Hf2Zr3Se7Te3 in P1 / HSE06+D3(BJ) / DOS near E_F (about ±0.4 eV): 0.103 states/eV per atom
Zn3IrHf4 in Pmmm / optB88-vdW / DOS near E_F (about ±0.4 eV): 0.549 states/eV per atom